Simulation summary

Crystal, System, Method, Remark, Result
a-In-Zn-O (cation ratio In:Zn = 5:1), "O atom (bonded to 3 In and 1 Zn; 3.85 Å from the defect) at interstitial H (charge -1; as a hydroxyl; nearest metals In at 2.6 Å, In at 2.7 Å, In at 2.7 Å, In at 3.0 Å and In at 3.1 Å)", r²SCAN, "such values missed their lab check; a learned potential made the glass; it may ionize in a larger cell; metals trap two of the electrons, and in HSE06 such forms are almost never as stable as charge +1; includes a lasting rearrangement of the glass", quadrupole coupling C_Q of ¹⁷O -3.12 MHz; field-gradient asymmetry η 0.74
a-In-Ga-O (cation ratio In:Ga = 1:2), "O atom (bonded to 1 In and 3 Ga; 2.74 Å from the defect) at an O vacancy holding one H (charge +1; as H on metal; the missing O was bonded to 1 In and 2 Ga; nearest metals Ga at 1.9 Å, In at 2.3 Å, Ga at 2.5 Å, Ga at 2.8 Å and Ga at 3.5 Å)", r²SCAN, "not checked against measurements; a learned potential made the glass; without the cell's charged background, about 0.2 eV higher per unit of positive charge; with the core hole its sign may differ", initial-state O 1s binding-energy shift (relative to its element's mean in the defect-free film) 0.53 eV; initial-state O 1s binding-energy shift (relative to the same atom without the defect) -0.05 eV
the sublimation 1/3 Al3(C6H18PSi2)3H6(s) → AlC6H20PSi2(g) (C6H18PSi2 has SMILES C[Si](C)(C)[P-][Si](C)(C)C), "molecular crystal, space group P63", rev-vdW-DF2, "this method missed its lab check on differences between like compounds; probably too high, as the crystal has no thermal expansion or disorder", sublimation entropy at 298 K and 1 bar 234 J/(mol K)
(101̄4) surface of NiCl₂ with one extra NiCl₂ unit, "reaction Ni(NMe3)2* + 2 Cl* → NiCl2(NMe3)2(g) at the added Ni atom (originally bonded to 4 Cl), cell area 1.44 nm²", RPBE//r2SCAN+rVV10, not checked against measurements, desorption energy of the etch product -0.08 eV